First-principles data

formula  space group  system  method  remark  result
AgTe5  Cmcm  interstitial H  r2SCAN  -  binding energy for single-H insertion -0.50 eV; change in cell volume induced by one extra hydrogen atom 25.8 Å^3; net cell magnetic moment change ΔM for one added H atom 0.00 Bohr magnetons
MgAs2O6  P-31m  -  r2SCAN+rVV10  -  shear modulus 95 GPa; elastic modulus (E) 236 GPa
V2MoRu  Fm-3m  -  r2SCAN  -  formation energy -0.31 eV atom⁻¹
Ti4CN2  Cmcm, No. 63  (001) surface  r2SCAN+rVV10  -  surface energy σ 2.36 J/m^2
BaZn2O3  I4/mmm, No. 139  -  G0W0 from r2SCAN (with r2SCAN's spin-orbit coupling added)  -  computed minimum direct band gap (G0W0+SOC) 4.06 eV; computed ΔEg (direct minus fundamental, SOC-corrected G0W0) 0.88 eV
stannite Ag2CdGeSe4  I-42m, No. 121  -  r2SCAN  -  mass per unit volume 5.62 g/cm^3; decomposition energy ΔEd (compound minus competing phases) 10 meV atom⁻¹; E_coh per atom 2.97 eV atom⁻¹
Sc2AgTe  Cmcm, No. 63  (010) surface  RPA, on RPBE's structures  -  E_ads^RPA(CO) -0.43 eV
Sr4CuGa3  Pmm2  -  r2SCAN  -  formation energy -0.36 eV atom⁻¹
In2SnTe  P-4m2, No. 115  -  the study of doping limits (r2SCAN, against HSE06's band edges)  -  p-type pinning energy relative to the VBM 0.06 eV; upper limit of the Fermi level under n-type doping, measured down from the CBM -0.45 eV
ScZr3N4  Pm-3m, No. 221  B in an interstitial position (B_i)  r2SCAN  with one N atom pushed out of its site  change in cell volume induced by one extra boron atom 15.0 Å^3
TiTaRe2  Fm-3m, No. 225  -  r2SCAN  -  mass per unit volume 16.00 g/cm^3; decomposition energy ΔEd (compound minus competing phases) -8 meV atom⁻¹; E_coh per atom 7.44 eV atom⁻¹; total DOS at the Fermi energy 0.49 per eV per atom
ordered AgIn0.0625Al0.9375Se0.5S1.5  P1, No. 1  -  r2SCANh  -  volume per atom 22.2 A^3/atom